Simulation summary

Calculations on an additional lithium atom in the amorphous Al2SiO5 matrix (+1 charge state, average over supercells) with RPA on r2SCAN's orbitals (remark: not checked against measurements; a learned potential made the glass; from 1 of 2 cells) yield a change from r2SCAN in the barrier to migrate 10 Å from the lowest site of -0.03 eV.
Calculations on an additional copper atom in the amorphous Si4O5N2 matrix (+1 charge state, average over supercells) with RPA on r2SCAN's orbitals (remark: not checked against measurements; a learned potential made the glass; from 1 of 2 cells) yield a change from r2SCAN in the barrier to migrate 10 Å from the lowest site of -0.11 eV.